Computed values

We ran LAK on r²SCAN geometries on a Zn atom (neighbours O at 1.94, 1.95 and 1.98 Å; nearest metal Ga at 3.01 Å; 1.77 Å from the defect) at an O vacancy (charge +1; the missing O was bonded to 2 Ga and 1 Zn; nearest metals Ga at 1.6 Å, Zn at 1.8 Å, Ga at 3.1 Å, Zn at 3.3 Å and Ga at 3.5 Å) in amorphous Ga-Zn oxide (Ga:Zn = 2:1) (remark: not checked against measurements; a learned potential made the glass; the isotropic part lacks core polarization; this form is never the stable one in HSE06) and found that its isotropic HFCC of ⁶⁷Zn is 177 MHz, its smallest-magnitude principal value of the ⁶⁷Zn hyperfine tensor is 169 MHz, its ⁶⁷Zn HFC tensor principal value of intermediate magnitude is 171 MHz and its zinc-67 principal hyperfine parameter A of largest magnitude is 191 MHz.

We ran LAK on r²SCAN geometries on a Zn atom (neighbours O at 1.94, 1.94, 1.94 and 2.11 Å; nearest metal Zn at 2.86 Å; 7.27 Å from the defect) at an O vacancy holding one H (charge 0; as H on metal; the missing O was bonded to 1 Ga and 2 Zn; nearest metals Zn at 1.8 Å, Zn at 2.1 Å, Zn at 2.7 Å, Ga at 2.7 Å and Zn at 2.8 Å) in amorphous GaZnO_x (Ga/Zn = 1/5) (remark: not checked against measurements; a learned potential made the glass; the isotropic part lacks core polarization; this form is never the stable one in HSE06) and found that its isotropic HFCC of ⁶⁷Zn is 8.3 MHz, its smallest-magnitude principal value of the ⁶⁷Zn hyperfine tensor is 7.3 MHz, its ⁶⁷Zn HFC tensor principal value of intermediate magnitude is 7.6 MHz and its zinc-67 principal hyperfine parameter A of largest magnitude is 10.1 MHz.

When a Zn atom (neighbours O at 1.97, 2.00 and 2.02 Å; nearest metal Zn at 2.72 Å; 1.91 Å from the defect) with the most spin in its sphere at an O vacancy with one H 2.1 Å away (charge 0; as H on metal; the missing O was bonded to 4 Zn; the metals nearest to the vacant site are Zn at 1.9 Å, Zn at 2.0 Å, Zn at 2.1 Å, Zn at 2.4 Å and Zn at 2.7 Å) in amorphous InZnO_x (In/Zn = 1/5) is calculated with HSE06 on r²SCAN geometries (remark: not checked against measurements; a learned potential made the glass; it may ionize in a larger cell; the isotropic part lacks core polarization; this form is never the stable one in HSE06), the isotropic HFCC of ⁶⁷Zn is 322 MHz, the smallest-magnitude principal value of the ⁶⁷Zn hyperfine tensor is 313 MHz, the ⁶⁷Zn HFC tensor principal value of intermediate magnitude is 313 MHz and the zinc-67 principal hyperfine parameter A of largest magnitude is 339 MHz.